* hcp Y (space group P63/mmc), (0001) surface, 11.1 Å film: PBEsol work function 3.3 eV [experiment: Y (P63/mmc): work function 3.07 eV (thermal work function)]